Simulation summary

SG4 predicts that Hf3Fe [Cmcm] has a density of states within about 0.4 eV of the Fermi energy of 1.174 states/eV per atom.
SevenNet-l3i5+D3(BJ) (machine-learned potential) gives the neutral point defect F_i in La2H2Cl3I [P3m1] (32-atom host supercell, chemical potentials taken from the elemental phases) an energy of formation of -3.07 eV.
HSE06 predicts that a neutral Au vacancy in NaAu3HfTe4 [P-43m] (36-atom cell, from the pure elements) (remark: doubtful: it includes the strain energy of another functional's geometry) has an energy of formation of 0.94 eV.
r2SCAN+SOC gives the point defect Zn_Cu in CaY2Cu [P4/mmm] (1/8 substitution) a density of states within about 0.4 eV of the Fermi energy of 1.033 states/eV per atom.
PBEsol gives HgAlSCl [P3m1] (remark: doubtful: it relaxed to a cell whose proportions differ from the given one's by over 8%) an effective mass of electrons of 0.31 m0.
HSE06+D3(BJ) gives the point defect P_Te (site 4 of 4) in TiGeTe4 [Cmc2_1] (1/24 substitution) a calculated widest band gap in the vicinity of the Fermi level of 0.438 eV and a calculated gap between the highest occupied and lowest unoccupied levels of 0.000 eV.
r2SCAN predicts that the (100) surface of Ca2SnS4 [Pbam] (14.1 Å film) has an IP of 5.60 eV.
PBEsol predicts that InAlS2 [C2] has a lowest Γ-point phonon frequency excluding acoustic modes (imaginary reported as negative) of 28.34 1/cm.
PBEsol gives CsKPt2O4 [Amm2] a formation energy per atom of -0.96 eV atom⁻¹.
rVV10 gives TaMoSe2Te2 [P3m1] a lattice parameter along the a axis of 3.546 Å and a c of 27.21 Å.
BLYP predicts that Na2OsRuF12 [C2] has a largest atomic spin magnetic moment of 2.009 μ_B.
r2SCAN predicts that La2Ir4GaAs3 [P-4m2] has a density of states within about 0.4 eV of the Fermi energy of 0.531 states/eV per atom.
rVV10 predicts that a neutral W vacancy (site 2 of 2) in TaW3S8 [Imm2] (24-atom cell) has a density of states within about 0.4 eV of the Fermi energy of 0.251 states/eV per atom.
PBEsol predicts that Hg2SO4 [P2/c] (remark: doubtful: it includes the strain energy of another functional's geometry) has a formation energy per atom of -1.00 eV atom⁻¹. Experiment gives it a formation enthalpy of -743.1 kJ/mol (monoclinic, 298 K).
r2SCAN+rVV10 gives YNi4In [F-43m] a density of states within about 0.4 eV of the Fermi energy of 0.736 states/eV per atom.
SevenNet-l3i5 (machine-learned potential) gives BaLa3TeS3 [Imma] a Voigt–Reuss–Hill shear modulus of 25.86 GPa, a Young's modulus E in the Hill approximation of 68.50 GPa, a maximum zone-centre vibrational frequency of the computational cell of 219.3 1/cm, a BaLa3Te4–BaLa3S4 mixing energy (Cmmm endmembers as reference) of 83.10 meV/atom, a ν_VRH of 0.324 and a longitudinal sound velocity vl (polycrystalline) of 4.256 km/s.
r2SCAN gives ordered Cd0.8Hg0.2Se [R3m] a reciprocal of the direction-averaged inverse hole effective mass of 0.161 m0.
SCAN+rVV10 predicts that NbGa5Se9 [P1] (pair in the far arrangement) has a calculated widest band gap in the vicinity of the Fermi level of 0.733 eV and a calculated gap between the highest occupied and lowest unoccupied levels of 0.733 eV.
r2SCAN gives Pd3CuGa2 [Ibam] an atomic volume of 14.6 Å3/atom.
r2SCAN+D3(BJ) gives Pd7PtGe4Si4 [Fmm2] (middle pair) a density of states within about 0.4 eV of the Fermi energy of 0.247 states/eV per atom.
PET-MAD-S 1.6 (machine-learned potential) gives the Sc4Rh2AuCu(10-10) surface [R-3m] (slab thickness = 4.0 Å) a surface energy of 1.57 J m⁻².
r2SCAN+SOC gives Mg substituting for Ca in BaCaAg2Zn2 [C2/m] (1 in 4) a density of states within about 0.4 eV of the Fermi energy of 0.564 states/eV per atom.
optB88-vdW gives the point defect Cl_Se (site 1 of 3) in Nb2W2S5Se3 [P1] (1/6 substitution) a density of states within about 0.4 eV of the Fermi energy of 0.413 states/eV per atom.
r2SCAN gives the point defect F_O (next to 1 Ir) in Ba2IrO4 [I4/mmm] (1/20 substitution) a substitutional energy of -1.63 eV.